Task: estimate the r2SCAN result for Hf2Mn3Si (space group P63/mmc).
Answer: density ρ 10.11 g/cm^3, E_hull (compound itself excluded from the hull) 49 meV atom⁻¹, E_coh 4.92 eV atom⁻¹ and electronic density of states at the Fermi level N(E_F) 0.65 per eV per atom